First-principles data

Ga<sub>4</sub>P<sub>2</sub>SbAs [Pm, No. 6], (2+2) SL
functional: PET-OMAD-S (machine-learned potential)
elastic-constant Debye temperature T<sub>D</sub>: 321.4 K

CoIr<sub>2</sub>Si<sub>2</sub> [P-3m1, No. 164]
functional: DFT (PBEsol)
elastic-constant Debye temperature T<sub>D</sub>: 422.7 K

LaCoInGaBi [Pmmm, No. 47], (1+1) SL
functional: PET-OMat-S (machine-learned potential)
elastic-constant Debye temperature T<sub>D</sub>: 208.2 K

LiCoIrSi [P3m1, No. 156], (3+3) SL
functional: DFT (PBEsol)
elastic-constant Debye temperature T<sub>D</sub>: 504.2 K

Mg<sub>2</sub>LiY [P4/mmm, No. 123], (1+1) SL
functional: DFT (PBEsol)
elastic-constant Debye temperature T<sub>D</sub>: 300.1 K

CdHgOTe [I2<sub>1</sub>2<sub>1</sub>2<sub>1</sub>, No. 24], (1+1) SL
functional: SevenNet-l3i5 (machine-learned potential)
remark: doubtful: it relaxed to a cell whose proportions differ from the given one's by over 8%
elastic-constant Debye temperature T<sub>D</sub>: 140.3 K

LaYFe<sub>2</sub>C<sub>4</sub> [P1, No. 1], (1+1) SL
functional: SevenNet-0 (machine-learned potential)
elastic-constant Debye temperature T<sub>D</sub>: 423.1 K

GdDyH<sub>6</sub> [P-6m2, No. 187], (1+1) SL
functional: MACE-MPA-0 (machine-learned potential)
elastic-constant Debye temperature T<sub>D</sub>: 464.9 K

Zn2Pb2PBi2Sb [P1]
functional: PET-OMat-S (machine-learned potential)
elastic-constant Debye temperature T<sub>D</sub>: 146.2 K

CsRbMgCdSb<sub>2</sub> [Pmm2, No. 25], (1+1) SL
functional: PET-OMAD-S (machine-learned potential)
elastic-constant Debye temperature T<sub>D</sub>: 153.9 K

NiSiGe [P4/mmm], 2 + 2 superlattice
functional: DFT (PBEsol)
elastic-constant Debye temperature T<sub>D</sub>: 360.1 K

Nb<sub>2</sub>S<sub>3</sub> [P2<sub>1</sub>/m, No. 11]
functional: PET-MAD-S 1.6 (machine-learned potential)
elastic-constant Debye temperature T<sub>D</sub>: 356.7 K

Ta<sub>2</sub>Nb<sub>2</sub>FePt [Cmme, No. 67], (1+1) SL
functional: DFT (PBEsol)
elastic-constant Debye temperature T<sub>D</sub>: 296.5 K

TiNb4In [Amm2]
functional: PET-OMat-S (machine-learned potential)
elastic-constant Debye temperature T<sub>D</sub>: 256.6 K

ScRuGa [Imma, No. 74]
functional: DFT (PBEsol)
elastic-constant Debye temperature T<sub>D</sub>: 382.2 K

Ba<sub>2</sub>CuAgSb<sub>2</sub> [P-6m2, No. 187], (1+1) SL
functional: SOGGA
elastic-constant Debye temperature T<sub>D</sub>: 229.2 K